Computed values

crystal; system; functional; remark; result
(0001) facet of hexagonal La2O3 bearing 10.0 hydroxyl (OH) groups per square nanometer; "HfCl4 adsorbed on a full inhibitor layer of aniline (bound by aniline + OH* → C6H6N* + H2O; 3.3 per nm²), 1.20 nm² cell, gas at 10 Pa"; transition-state theory on optB88-vdW//r2SCAN+rVV10; "not checked against measurements; the slab has a lower form; the surface has many forms, and lower ones may exist; with estimated vibrations"; log10 of the equilibrium fractional coverage by the intact molecule at 250 °C, ignoring reactions -8.3
bare TiN(100) surface; "reaction [C2H5S]* + Ru(tmm)(CO)3 → [C2H5S]Ru(tmm)(CO)2* + CO (Ru(tmm)(CO)3 = tricarbonyl(trimethylenemethane)ruthenium) at a full inhibitor layer of diethyl sulfide (bound by Et2S → C2H5S* + C2H5*; 2.2 per nm²), 1.78 nm² cell"; rev-vdW-DF2//r2SCAN+rVV10; "not checked against measurements; other bonds change too"; energy change of reaction from isolated reactants to adsorbed products -0.02 eV
amorphous Ta2O5 with 4.7 OH per nm², carrying the product of Mo(cht)(CO)3 → Mo(cht)(CO)2* + CO; reaction Mo(cht)(CO)2* + H2 → Mo(cht)(CO)(H2)* + CO, 1.27 nm² cell, gas at 10 Pa; transition-state theory on HSE06-D3(BJ)//r2SCAN+rVV10; "not checked against measurements; one patch of a glass that a learned potential made; the ligand could probably leave far faster unaided; the slab has a lower form; with estimated vibrations"; log10(k/s⁻¹) from the adsorbed state at 250 °C -1.9
bare (110) face of tungsten; "reaction C4H10N* + H2O → BuNH2 + OH* at a full inhibitor layer of butylamine (bound by BuNH2 → C4H10N* + ½ H2; 6.1 per nm²), 1.48 nm² cell, gas at 10 Pa"; transition-state theory on optB88-vdW//r2SCAN+rVV10; r2SCAN+rVV10 missed its lab check on layers' densities and losses; "activation energy of the reaction from the adsorbed state, from the local Arrhenius slope at 250 °C 0.63 eV; log10(k/s⁻¹) from the adsorbed state at 250 °C 3.7; log10 of the reactive sticking probability at 250 °C -8.8"